Calculated properties

| compound | space group | case | theory | remark | result |
|---|---|---|---|---|---|
| TiN(111) having a complete layer of O at the next N positions with H on one O in three, as against amorphous HfO₂ with 6.7 OH/nm² | - | initial uptake of tetrakis(dimethylamido)hafnium after the inhibitor bis(dimethylamino)dimethylsilane (100 Pa; a full layer wherever it stays), precursor partial pressure 10 Pa | transition-state theory on rev-vdW-DF2//r²SCAN+rVV10 (no better than guessing on published processes) | this method missed its lab check on sticking probabilities; first steps on ideal surfaces, not a film's selectivity; one patch of a glass that a learned potential made; the limits are for a further step that takes 1 s or no time; this approach missed its lab check on selectivity; uptake on HfO2 is rough; uptake on oxidised TiN is rough | lower-bound estimate of the decadic logarithm of the uptake-rate ratio of oxidised TiN to HfO₂ at 150 °C 12.8; lower-bound estimate of the decadic logarithm of the uptake-rate ratio of oxidised TiN to HfO₂ at 250 °C 12.5; lower-bound estimate of the decadic logarithm of the uptake-rate ratio of oxidised TiN to HfO₂ at 350 °C 12.3; upper bound of the log10 uptake-rate ratio of oxidised TiN to HfO₂ at 150 °C 20.4; upper bound of the log10 uptake-rate ratio of oxidised TiN to HfO₂ at 250 °C 18.7; upper bound of the log10 uptake-rate ratio of oxidised TiN to HfO₂ at 350 °C 17.6 |
| the reaction CH2OH* → HCHO* + H* on Mo(321) | - | - | RPBE//rev-vdW-DF2 | not checked against measurements | reaction energy for separately adsorbed reactants and products -1.05 eV |
| monoclinic hafnium oxide | P2₁/c, no. 14 | substitutional Mo on the Hf site, total spin moment of 1 μB in the +1 charge state and 2 μB in the 0 charge state | HISS | - | mass-weighted atomic displacement between the relaxed +1 and 0 charge states 1.83 amu^½ Å; largest single-atom relaxation between charge states +1 and 0 0.11 Å |
| SrTiO₃-based perovskite alloy with 1 La on the Sr sublattice and 1 Al on the Ti sublattice per 4 formula units | - | lowest-energy ordering found, film strained +2% biaxially in the (001) plane, symmetry P1, pseudocubic axes chosen so that a ≤ b | PBEsol | not checked against measurements; functionals disagree on how polar it is; for one orientation of the dopants; the cell is polar, so this may be a frozen ferroelectric's response; omits the quantum motion that keeps real SrTiO3 non-polar; includes local shifts around the defects | ionic polarization calculated from formal charges 11.4 μC/cm² |
| Ge(001)-2x1:Cl | - | reaction H2(g) + Cl* → H* + HCl(g) (exchange with a surface group; the two bonds swap partners) at a surface Ge atom, 2.56 nm² surface cell | r²SCAN+rVV10 | - | ZPE shift of the forward reaction barrier, from the adsorbed state 0.04 eV; zero-point energy correction to the transition-state energy relative to the separated reactants 0.08 eV; change in zero-point energy on adsorption, before reaction 0.03 eV; ZPE(separated products) − ZPE(separated reactants) 0.07 eV |
| Ru (ruthenium) | P6₃/mmc, no. 194 | Rh solute atom at an Ru lattice site near the I2 SF on (0001) | RPBE on r²SCAN geometries | not checked against measurements | segregation energy at the site closest to the fault plane (negative = bound) -0.148 eV |
| gas-phase dissociation GeH2(NMe2) → GeH2 + NMe2 | - | - | ωB97M-V//ωB97X-D3(BJ) | not checked against measurements | BDE at 0 K 2.01 eV |
| aqueous conversion of [Ta(C5H7O2)(OH)4] (octahedral, singlet, ligand bound by 2 carbonyl O) to [TaO(C5H7O2)(OH)2] (square pyramidal, singlet, ligand bound by 2 carbonyl O) | - | balanced by liquid water; ligand, in any protonation state: acetylacetonate | LC-ωPBE-D3(BJ)/SMD//B3LYP-D4 with no outer waters | not checked against measurements | ΔG° at 25 °C 23.3 kJ mol⁻¹ |